Simulation summary

DFT-r2SCAN run on BaCu2Zn3 in No. 63 finished: theoretical band gap = 0.00 eV
DFT-r2SCAN run on CaMg4Ag2 in No. 136 finished: theoretical band gap = 0.00 eV
DFT-r2SCAN run on BaRh4As12 in No. 204 finished: theoretical band gap = 0.00 eV
DFT-HSE06 run on BaIr4S8 in No. 12 finished: theoretical band gap = 1.70 eV
DFT-HSE06 run on TlVF4 in No. 11 finished: theoretical band gap = 3.53 eV
DFT-r2SCAN run on SrCu2Zn in No. 166 finished: theoretical band gap = 0.00 eV
DFT-HSE06 run on KCr(C2O4)2·2H2O in C2/m finished: theoretical band gap = 4.99 eV
DFT-r2SCAN run on Ta3AsS3 in No. 176 finished: theoretical band gap = 0.00 eV
DFT-r2SCAN run on ordered BaPt3Ga0.5Al0.5 in No. 166 finished: theoretical band gap = 0.00 eV
DFT-HSE06 run on C4H5CdN3O6 in No. 14 finished: theoretical band gap = 5.25 eV
DFT-HSE06 run on RbKGeSe3 in No. 2 finished: theoretical band gap = 2.54 eV
DFT-HSE06 run on Ce6BO6N3 in No. 4 finished: theoretical band gap = 0.43 eV
DFT-HSE06 run on K3CeP2 in No. 72 finished: theoretical band gap = 1.74 eV
DFT-HSE06 run on Tl2InNpS4 in No. 10 finished: theoretical band gap = 0.00 eV
DFT-HSE06 run on Er2H2IBr3 in P3m1 (remark: 4f levels left out) finished: theoretical band gap = 4.11 eV
DFT-HSE06 run on Ac2O2(CO3) in No. 63 finished: theoretical band gap = 5.30 eV
r2SCAN+rVV10 run on FrGdTe4 in No. 125 finished: theoretical band gap = 0.48 eV
DFT-HSE06 run on GaRuF6 in No. 148 finished: theoretical band gap = 2.80 eV
DFT-HSE06 run on Sr2ZrTe4 in No. 55 finished: theoretical band gap = 0.85 eV
DFT-HSE06 run on RhPSe in No. 29 finished: theoretical band gap = 1.72 eV
DFT-HSE06 run on Cs2LiMn(CN)6 in No. 225 finished: theoretical band gap = 2.53 eV
r2SCAN+rVV10 run on Fr2ZnS2 in No. 72 finished: theoretical band gap = 2.65 eV
DFT-HSE06 run on Ag2InBi2 in P21/m finished: theoretical band gap = 0.00 eV
r2SCAN+rVV10 run on Rb2MnZr2Se6 in No. 12 finished: theoretical band gap = 1.15 eV
DFT-HSE06 run on NaBa3NbO6 in No. 167 finished: theoretical band gap = 4.64 eV
DFT-HSE06 run on Zn3Al2SeS5 in No. 146 finished: theoretical band gap = 3.44 eV
DFT-r2SCAN run on FeRu5Ga6 in No. 71 finished: theoretical band gap = 0.00 eV
DFT-r2SCAN run on rubidium hexafluorobismuthate (RbBiF6) in No. 148 finished: theoretical band gap = 3.88 eV
DFT-r2SCAN run on Ba2Cu2AmNbO8 in P4/mmm finished: theoretical band gap = 0.00 eV
DFT-r2SCAN run on RbTcF6 in No. 166 finished: theoretical band gap = 0.34 eV
DFT-HSE06 run on CsLuMnSe3 in No. 63 finished: theoretical band gap = 3.06 eV
DFT-HSE06 run on CaPtGeSi2 in I4mm finished: theoretical band gap = 0.00 eV